PBEsol on HSE06 geometries gives Cd on Si's site in 4H-SiC [P63mc] (4H polytype, charge 0, spin 1, on the hexagonal site of Si, about Cs symmetry, nucleus: Si with 4 C at 1.86 to 1.89 Å, 1.86 Å from the atom with the most spin) (remark: the isotropic part lacks core polarization) an isotropic ²⁹Si hyperfine coupling a of 6.09 MHz and an axial ²⁹Si hyperfine coupling b (A∥ = a + 2b) of -0.54 MHz.